First-principles data

According to r2SCAN+rVV10 with HSE06 band edges, an orthorhombic CaSO4(100)/monoclinic CuNbO3(110) junction has a valence-band edge of CaSO4 above that of CuNbO3 of -2.15 eV and a conduction-band edge of CaSO4 above that of CuNbO3 of 3.83 eV.

At the r2SCAN+rVV10 with HSE06 band edges level, a monoclinic BiSe2(100)/orthorhombic CaB2O4(001) junction shows a valence-band edge of BiSe2 above that of CaB2O4 of 2.53 eV and a conduction-band edge of BiSe2 above that of CaB2O4 of -3.75 eV.